When monoclinic tantalum oxynitride (TaON) (P2₁/c, #14) (wavelength: 193) is calculated with HSE06 with independent particles, at long wavelengths, the n(0) (HSE06, IPA) is 2.45 and the zero-frequency IPA birefringence from the HSE06 band structure is 0.134.